Computed values

Task: estimate the r2SCAN on HSE06 geometries result for a defect pair of zirconium at the indium position and a missing indium atom in bixbyite In₂O₃ (charge -1, spin 1/2, on the In site with 6 O at a mean 2.18 Å and the In site with 6 O at a mean 2.19 Å, about C1 symmetry, nucleus: O with 3 In at 2.16 to 2.30 Å, with the most spin) (remark: this charge is never the stable one).
Answer: nuclear quadrupole coupling constant of ¹⁷O -12.3 MHz and Voronoi spin population of the atom 0.788 electrons

Task: estimate the HSE06 on r2SCAN+rVV10 geometries result for cubic zinc-blende GaN with 2.08% of the cations substituted by Li and 4.17% by Si (unstressed, disorder represented by a single Ga₄₅Si₂LiN₄₈ quasirandom cell) (remark: this method missed its lab check).
Answer: calculated band-gap energy (counting any defect levels) 2.73 eV

Task: estimate the ωB97X-D3(BJ) result for gas-phase ligand exchange between IrH₂F₄ and BH₃ to form IrH₃F₃ and BH₂F (remark: a species has a lower, rearranged form; a species is a high-lying quartet, not what would really form).
Answer: 298 K reaction entropy at 1 bar 22.9 J/(mol K) and zero-point energy difference (products minus reactants) 4.2 kJ mol⁻¹

Task: estimate the HSE06 result for Ga-on-Si substitution near the SiO₂/polar Al₀.₂₅Ga₀.₇₅N interfaces (interface 1, a-SiO₂ on the metal face of Al₀.₂₅Ga₀.₇₅N(0001), 1.8 Å into the SiO₂, site coordinated by 4 O) (remark: one site in one model; this method missed its lab check; includes rebonding).
Answer: vertical CTL from q = 0 to q = -1 with respect to the Al₀.₂₅Ga₀.₇₅N VBM 2.28 eV, ionic relaxation energy in charge state -1 after a vertical transition from charge state 0 1.29 eV, vertical CTL from q = -1 to q = 0 with respect to the Al₀.₂₅Ga₀.₇₅N VBM 0.09 eV, ionic relaxation energy in charge state 0 after a vertical transition from charge state -1 0.90 eV and 1D configuration coordinate offset ΔQ, charge states 0/-1 5.5 amu^½ Å

Task: estimate the DD-r2SCAN result for Sn on Ga's site next to a vacancy of As in zinc-blende GaAs (F-43m) (net spin 1 μB at charge +1 and 0 μB at charge 0, in a metastable form at charge +1) (remark: one charge is never the lowest (negative U); one vibration describes it poorly; such values missed their lab check).
Answer: Huang–Rhys factor in charge state +1, starting from the geometry of charge state 0 48, effective phonon frequency ħΩ for charge state +1 in the +1/0 configuration coordinate diagram 9 meV, Huang–Rhys factor in charge state 0, starting from the geometry of charge state +1 44, effective phonon frequency ħΩ for charge state 0 in the +1/0 configuration coordinate diagram 14 meV and emission FWHM at 0 K for electron capture in charge state +1 0.09 eV

Q: What does transition-state theory with Eckart tunneling on ωB97M-V//ωB97X-D3(BJ) give for the gas-phase abstraction Ni(dmap)2 + CH3 → Ni(CH3N(CH3)CHCH(CH3)O)(dmap) + CH4 (dmap: 1-dimethylamino-2-propoxide) (remark: not checked against measurements)?
A: The common logarithm of the high-pressure limiting rate coefficient in cm³ molecule⁻¹ s⁻¹ at 100 °C is -18.6, the common logarithm of the high-pressure limiting rate coefficient in cm³ molecule⁻¹ s⁻¹ at 200 °C is -17.6, the common logarithm of the high-pressure limiting rate coefficient in cm³ molecule⁻¹ s⁻¹ at 300 °C is -16.8 and the common logarithm of the high-pressure limiting rate coefficient in cm³ molecule⁻¹ s⁻¹ at 400 °C is -16.2.

Q: What does RPBE//r2SCAN+rVV10 give for the etch step (*N)SiF3 + H2S(g) → *NH + SiF3(SH)(g) (H2S breaking the last Si-N back bond; once the site has reacted with 2 HF; the site also has a dative bond) on (0001) surface of β-Si₃N₄ terminated by NH₂ (6.0 nm⁻²) and NH (6.0 nm⁻²) (cell area 1.50 nm²) (remark: not checked against measurements; other bonds change too; the reference surface relaxed to a lower form)?
A: The ΔE_rxn with reactants and products at infinite separation is -0.24 eV, the reaction energy from separated reactants to adsorbed products is -0.11 eV and the E_des of the gaseous product is -0.13 eV.

Q: What does HSE06 give for interstitial O in hexagonal La2O3 (P-3m1) (net spin 0 μB at charge 0 and 1 μB at charge -1, in a metastable form at charge -1) (remark: one charge is never the lowest (negative U); such energies were too low in their lab check)?
A: The Franck-Condon photoionization energy for electron release from charge -1 is 1.30 eV.

Task: estimate the r2SCAN molecular dynamics result for a primary S recoil in MoS₂ (2H polytype, bonded to 3 Mo, 150-atom supercell at 0 K, r2SCAN+rVV10 lattice, recoil along [-1 0.24 0.76 0.03], 38° off a bond direction, passing 0.9 Å from the S atom 3.0 Å ahead, single trajectory at 18.8 eV recoil).
Answer: final number of molybdenum vacancies (V_Mo) 0.00, final number of sulfur vacancies (V_S) 1, final N_int + N_off-site + N_antisite 1, like-atom replacement count 0.00 and final distance of the primary recoil atom from its original lattice site 5.0 angstrom

Q: What does B3LYP-D4/C-PCM give for the fourth intermediate in the aqueous cleavage of the Si-N bond of Si(NHSiH3)(NH2)2-NH2 (a cluster model of silicon nitride) by HF with HCl (3 further explicit waters, etchant at 1 mol/L, its parts already together, associative path; at this point: adduct)?
A: The length of the Si–N bond to the leaving group is 1.994 angstrom, the Si–O bond distance (new bond) is 1.665 angstrom and the angle between the newly bound group and the leaving group at the reaction center is 91 degrees.

Task: estimate the r2SCAN+rVV10//rev-vdW-DF2 result for the surface reaction Al(CH₃CH(CH₂)CH₃)3F(ads) + RuF₄(ads) → Al(CH₃CH(CH₂)CH₃)2F(ads) + Ru(CH₃CH(CH₂)CH₃)F₄(ads) on RuAl(110) with Al/Ru termination (remark: this method puts whole depositions too far uphill; the energy of spin polarization is rev-vdW-DF2's; the slab's lower magnetic state isn't used).
Answer: ΔE of reaction with adsorbates at infinite separation -0.75 eV

Task: estimate the r2SCAN with a full core hole result for an O atom (neighbours Zn at 1.99 Å (which has 4 O), In at 2.09 Å (6 O), In at 2.11 Å (4 O), In at 2.22 Å (6 O); 3.51 Å from the defect) at an O vacancy (charge 0; the missing O was bonded to 3 In; nearest metals In at 1.7 Å, In at 2.1 Å, In at 3.4 Å, In at 3.6 Å and In at 3.8 Å) in amorphous In-Zn-O with In:Zn = 2:1 (remark: such values missed their lab check; a learned potential made the glass; it may ionize in a larger cell).
Answer: O K-edge XAS onset shift vs. the same atom in the defect-free structure 0.17 eV and O K-edge XANES centroid shift (same atom, with defect minus without) -0.09 eV

Q: What does r2SCAN + T-matrix give for beryllium at the carbon position in 4H-CSi (polytype 4H, cubic (k) C lattice site, charge state q = -2) (remark: not checked against measurements; the defect's scattering is probably a little low; a charged defect's resonance can depend on the cell's size; the change in the bonds probably reaches beyond the atoms calculated)?
A: The first (lowest) phonon-scattering resonance frequency, from phase shifts, whether sharp or broad is 8.4 THz.

Task: estimate the PBE0-D3(BJ)//ωB97X-D3(BJ) result for gas-phase ligand exchange between RhF₆ and BCl₃ to form RhClF₅ and BCl₂F (remark: not checked against measurements).
Answer: ΔH_act at 298 K (quartet PES, separated reactants as zero) -47.9 kJ mol⁻¹

Q: What does HSE06 give for a defect pair of lithium at the gallium position and oxygen at the nitrogen position in wurtzite GaN (P6₃mc, #186) (charge +1, spin 1, about C1 symmetry, nucleus: N with 3 Ga at 1.90 to 1.92 Å and 1 Li at 1.94 Å, 3.35 Å from the atom with the most spin)?
A: The isotropic ¹⁴N hfcc is 3.76 MHz, the ¹⁴N dipolar HFCC A_dip (A∥ = A_iso + 2A_dip) is 2.02 MHz, the ¹⁴N quadrupole coupling constant e²qQ/h is -1.35 MHz, the EFG asymmetry parameter η is 0.11, the Voronoi spin population of the atom is 0.086 electrons and the s contribution to the site's PAW-sphere spin magnetisation is 0.004 electrons.

Task: estimate the PBEsol ΔSCF on r2SCAN+rVV10 geometries result for a C atom (in C2H5Zn; bonded to 2 H, C and Zn) of the adsorbed product of the step Si-H* + ZnEt2 → Si-ZnEt* + C2H6 on Si0.5Ge0.5(100)-(2×1), with one H on each dimer atom (coverage 0.82 per nm²) (remark: not checked against measurements; one random arrangement of the alloy; the product may have lower forms).
Answer: carbon 1s core-level binding energy shift relative to C with 2 H, C and Zn neighbours in gaseous diethylzinc -1.11 eV

Task: estimate the r2SCAN+rVV10 result for Ru(EtCp)2 adsorbed on fluorinated anatase TiO2(101), with 5.2 terminal F and 5.2 bridging F per nm² (coverage 0.86 per nm², intact) (remark: the gap nearly closes, so it's sensitive to the cell and method).
Answer: E_def(surface) 0.31 eV, adsorbate contribution to the deformation energy 0.15 eV, interaction energy of the deformed adsorbate and surface -1.64 eV and nonlocal correlation contribution to the adsorption energy (dispersion) -0.59 eV

Task: estimate the PBE0-D3(BJ)//ωB97X-D3(BJ) result for the gas-phase protolysis Pt(CH3)(cod)I + HI → Pt(cod)I2 + CH4 (cod: 1,5-cyclooctadiene) (remark: the same calculation in ωB97M-V missed its lab check on transition metals' reaction enthalpies).
Answer: enthalpy change of the reaction at 298 K -127.8 kJ mol⁻¹

Q: What does HSE06 give for a defect pair of lithium at the aluminum position and a hydrogen interstitial in wurtzite AlN (charge 0, spin 1/2, about Cs symmetry, nucleus: Al with 4 N at 1.87 to 1.93 Å and 1 Li at 2.62 Å, 1.93 Å from the atom with the most spin) (remark: the isotropic part lacks core polarization)?
A: The smallest-magnitude principal value of the ²⁷Al hyperfine tensor is -20.0 MHz, the principal ²⁷Al hyperfine coupling of second-largest magnitude is -24.5 MHz and the largest-magnitude principal value of the ²⁷Al hyperfine tensor is -25.2 MHz.

Q: What does HSE06 give for a Si-site vacancy with H added, near the interface of SiO₂ on the polar faces of 4H-SiC (at a depth of 0.7 Å in 4H-SiC, measured from interface 1 between its Si face (0001) and SiO₂) (remark: one site in one model; the defect moves or rebonds away from this site; includes a wider rearrangement of the stack; the passivant doesn't stay bonded at the defect; its depth differs with its charge; not checked against measurements)?
A: The binding energy (bound if positive) versus interstitial H at a depth of 7.0 Å in 4H-SiC, Fermi energy at the VBM of 4H-SiC is 1.28 eV.

Q: What does r2SCAN+rVV10 give for the reaction Si-N + HCl → Si-Cl + H-N of one molecule with one Si-N bond in silicon-rich amorphous SiN:H network in which H makes up 13% of the atoms (Si₅₂N₅₆H₁₆ cell) (at one 1.73 Å bond picked as typical, with the attacked Si bonded to 1 H, 2 N and 1 Si, and the leaving N to 3 Si at angles of 108° and 127° to the bond) (remark: this method missed its lab check on reaction energies; the glass is a bond-switching model; the attacked bond doesn't fully break)?
A: The reaction energy ΔE referenced to the isolated molecule and the bare glass, negative if favorable is 0.92 eV.

Task: estimate the r2SCAN+rVV10 result for polar orthorhombic HfO₂ (space group 29) with cation-site Be at 3.12% and compensating O vacancies on 1.56% of the O sublattice ((001) film, εxx = εyy = -2%, single SQS cell (Hf₃₁BeO₆₃), lowest unconstrained switching pathway found, 32 f.u. switched).
Answer: volume per cation site at the transition state 32.30 Å³ and calculated band-gap energy (at the transition state) 3.96 eV

Q: What does r2SCAN+rVV10 give for one Kr atom in vitreous Nb₂O₅ (site of lowest insertion energy in one supercell, nearest atom of the unperturbed glass 2.88 Å from its center, tightest contact Kr–O 2.97 Å, thermal motion neglected) (remark: a learned potential made the glass)?
A: The highest harmonic frequency from the guest-only partial Hessian is 100 cm^-1, the 2nd highest guest harmonic frequency in the frozen-host approximation is 80 cm^-1 and the 3rd highest harmonic frequency of the guest (host atoms fixed) is 40 cm^-1.

Task: estimate the r2SCAN+rVV10 result for diamond(111), with one H on each top C atom, after adsorbing 2.3 HF per nm² (0.88 nm² cell) (remark: a rebuilt layer, which a real surface needn't reach).
Answer: mean net atomic charge (Bader) of added H with 1 F neighbors 0.74 e and average H–F distance for added H with 1 bonded F neighbours 0.939 angstrom